Computed values

Hg2Mg3S4Se (R3m), (11-20) surface, 4.1 Å film by RPBE -> surface energy 0.28 J/m²
AgPS3(110) surface (C2/m, monoclinic), 11.3 Å film by MACE-MPA-0 (machine-learned potential) -> surface energy 0.04 J/m²
NiScSi(010) surface (Pnma, orthorhombic), 8.0 Å film by PET-OMat-S (machine-learned potential) -> surface energy 1.76 J/m²
NiPd(10-10) surface (R-3m, rhombohedral), 6.1 Å film by PET-OMat-S (machine-learned potential) -> surface energy 1.66 J/m²